vdW-DF-C09 predicts that FeIr3 (P4/mmm) (+2.25% biaxial strain in the (001) plane) has a D(E) averaged from about 0.4 eV below to about 0.4 eV above E_F of 1.095 states/eV per atom and a maximum spin magnetic moment on a single atom of 2.409 μB.

GGA-PBEsol predicts that W3Co (Pm-3n) has a D(E) averaged from about 0.4 eV below to about 0.4 eV above E_F of 1.117 states/eV per atom, a spin polarization around the Fermi energy of -11.08 %, a highest Γ-point phonon frequency of the simulation cell of 282.5 cm⁻¹ and a maximum spin magnetic moment on a single atom of 0.822 μB.

GGA-PBEsol gives intermetallic TaW5Li4 (Cmmm, orthorhombic) a D(E) averaged from about 0.4 eV below to about 0.4 eV above E_F of 0.884 states/eV per atom, an arithmetic mean of the Voigt and Reuss shear moduli of 35.57 GPa, a polycrystalline Young's modulus (Hill) of 91.97 GPa, a highest Γ-point phonon frequency of the simulation cell of 430.1 cm⁻¹, a Poisson's ratio from the Hill-averaged bulk and shear moduli of 0.293 and an isotropic aggregate V_P of 3.188 km/s.

vdW-DF-cx predicts that intermetallic CrRh2 (C2/m, monoclinic) has a D(E) averaged from about 0.4 eV below to about 0.4 eV above E_F of 1.170 states/eV per atom and a maximum spin magnetic moment on a single atom of 1.154 μB.